First-principles data

Compound  Symmetry  Theory  Remark  net magnetization [μB per atom]
iron gallium nitride (Fe12GaN4)  Im-3, cubic  r2SCAN meta-GGA  -  0.7
Cs2FeO(PO4)  Cc  r2SCAN+U  -  0.0
B1 lithium bromide  -  DFT (PBE)  -  0.0
rubidium sodium silver telluride (Rb2NaAgTe2)  P-4m2, tetragonal  DFT (PBE)  -  0.0
LiScPN3  Cc, monoclinic  HSE06 hybrid DFT  -  0.0
NbTeCl  R3m, rhombohedral  r2SCAN+rVV10  -  0.0
Zr2SiB2  P-6m2, hexagonal  DFT (PBE)  -  0.0
yttrium copper mercury telluride (Y2Cu2HgTe5)  R3m, rhombohedral  r2SCAN meta-GGA  -  0.0
lead fluorosilicate (PbSiF6)  R-3, rhombohedral  r2SCAN meta-GGA  -  0.0
barium strontium tantalum oxide (Ba2Sr2Ta2O9)  P-3m1, trigonal  r2SCANh  -  0.0
CuBS2  Pna21, orthorhombic  DFT (PBE)  -  0.0
Cs2KOsO4(O2)  Imm2, orthorhombic  r2SCAN meta-GGA  -  0.0
cesium gold oxide (CsAuO2)  Im-3m, cubic  r2SCAN meta-GGA  -  0.0
intermetallic CrBe4Al  P63mc, hexagonal  DFT (PBEsol)  -  0.0
intermetallic YMnAl  P4122, tetragonal  r2SCAN meta-GGA  -  0.0
bismuth magnesium zirconium fluoride (Bi6MgZr6F44)  F-43m, cubic  PBE0  -  0.0
CaMn2B2  I4/mmm  r2SCAN meta-GGA  -  0.8
GePH  P213  r2SCAN meta-GGA  -  0.0
ErSbTe3  R3m  r2SCAN+rVV10  4f moments left out  0.0
intermetallic PtAl  I4/m, tetragonal  r2SCAN meta-GGA  -  0.0
lithium nickel bromide (LiNiBr3)  R3c, rhombohedral  r2SCAN+U+rVV10  -  0.0
Tl2PtI5Cl  Pc, monoclinic  r2SCAN+rVV10  -  0.0
orthorhombic barium vanadium sulfide  -  HSE06+D3  -  0.0
barium mercury cadmium phosphide (Ba4HgCdP4)  Cm, monoclinic  r2SCAN+rVV10  -  0.0